Calculated properties

Al2 La3 O9 Ti1 (P4/mmm) (uniaxial strain ∥ [110]: +1%) was studied in PBE, where its volume equals 11.6 Å³/atom.
Within PBE, Hg1 Pb1 Sc4 (P-6m2) is found to have a density of states within about 0.2 eV of the Fermi level of 1.403 states/eV per atom.
Within rev-vdW-DF2, C3 Ge2 Mo3 Sn2 (P3m1) is found to have an energy of formation of 0.48 eV/atom.
Se1 Te3 W2 (P-3m1) was studied in r²SCAN+D3(BJ), where its volume equals 24.2 Å³/atom.
Al4 P1 Sb3 (Pmm2) (-1% isotropic strain within the (001) plane) was studied in PBE+D3, where its mean electron mass equals 0.20 m_e.
Ca1 O6 Sr1 Zr2 (P4/mmm) was studied in LDA, where its mean electron mass equals 0.48 m_e.
Within PBEsol, Cu3 Ga1 (Pmmm) is found to have a theoretical band gap of 0.00 eV.
LiNaO (P4/nmm) (-2.4% biaxial strain in the (001) plane) was studied in PBEsol, where its static permittivity equals 8.8.
C2 Se2 Zn1 (Pc) (under 6 GPa pressure) was studied in LDA, where its volume equals 13.7 Å³/atom.
Within PET-MAD-S 1.6+D3(BJ) (machine-learned potential), C2 In1 Nb1 (P63mc) (-1.5% isotropic strain within the (0001) plane) is found to have a volume of 15.1 Å³/atom.
Co1 Ga1 Na2 O4 (P-3m1) was studied in LAK, where its theoretical band gap equals 2.19 eV.
β-trisilicon tetranitride (+1% isotropic strain within the (10-10) plane) was studied in PBE+D3(BJ), where its hole mass (harmonic mean over directions) equals 0.975 m_e.
Hf2Nb2VC5 (R3m) was studied in SCAN, where its theoretical band gap equals 0.00 eV.
Within GLLB-SC, Al1 As6 In5 (P-4m2) (under 6 GPa pressure) is found to have a mean electron mass of 0.05 m_e.
La1 O6 Sc2 Y1 (I-42m) was studied in PBEsol, where its energy of formation equals -3.54 eV/atom.
Within PBEsol, In1 N4 Sc2 Y1 (I4/mmm) (remark: doubtful) is found to have a mean electronic relative permittivity of 10.35 and a long-wavelength refractive index (mean over directions) of 3.217.
elemental rubidium (Im-3m) was studied in r2SCAN, where its bulk modulus equals 3 GPa. When it is measured, the bulk modulus is 2.5 GPa (bcc).
Hf1 O4 V1 (Cmmm) was studied in PBE, where its volume equals 11.4 Å³/atom.
Lu1 O7 Sc1 Ti2 (C2) was studied in HSE06, where its theoretical band gap equals 5.41 eV.
Within PBEsol, L12 Pt3Ag (Pm-3m) (+0.5% biaxial strain in the (110) plane) is found to have a density of states within about 0.2 eV of the Fermi level of 0.882 states/eV per atom, an energy relative to the unstrained cell of 0.864 meV/atom and a mean in-plane stress, positive in tension of 1.770 GPa.
Within PBE+D3(BJ), GaB3N2P2 (Imm2) (+1.6% biaxial strain in the (010) plane, other dimensions held) is found to have an energy relative to the unstrained cell of 7.060 meV/atom and a mean in-plane stress, positive in tension of 4.739 GPa.
Within TPSS, C3 Si3 Sn2 Ti2 (R3m) is found to have a density of states within about 0.2 eV of the Fermi level of 0.464 states/eV per atom, a spin polarisation near the Fermi level of 4.90 % and a largest spin moment on one atom of 0.464 μB.
Br4 Pb1 Sn1 (P4/nmm) was studied in HSE06@PBE, where its theoretical band gap equals 2.01 eV.
Al2 Ga1 In1 N4 (I-4) was studied in r2SCAN, where its theoretical band gap equals 2.55 eV.
Br3 Cl3 Os1 Tl2 (Fmm2) (+3.6% isotropic strain within the (001) plane) was studied in PBEsol, where its lattice constant a equals 9.952 Å, its lattice constant b equals 10.42 Å, its lattice constant c equals 9.499 Å, its density equals 6.374 g/cm³, its mean distance to the nearest neighbour equals 2.613 Å and its shortest distance from Os to its first shell of neighbours equals 2.314 Å.
InGa3P3As (Cm) was studied in GFN1-xTB (tight binding), where its volume equals 23.3 Å³/atom.
Within PBEsol, Mg2 Te5 Zn3 (R3m) is found to have an energy of formation of -0.55 eV/atom.
Within PBE, Hf1 N3 Ta1 V1 (P3m1) (at the lattice parameters of HfTaNbN3) is found to have a density of states within about 0.2 eV of the Fermi level of 0.643 states/eV per atom.
B3 Ga1 N3 Sb1 (Pmm2) was studied in revPBE+D3(BJ), where its volume equals 12.4 Å³/atom.
Pb8 S2 Se5 Te1 (Pm) was studied in r2SCAN (remark: doubtful: it includes the strain energy of another functional's geometry), where its energy of formation equals -0.64 eV/atom.
Al3B5N8 (Cm) was studied in PBEsol, where its mean electron mass equals 0.42 m_e.
Within PBEsol, Al8 As5 P3 (R3m) (-1% isotropic strain within the (0001) plane) is found to have a strain normal to the (0001) plane of 0.556 %.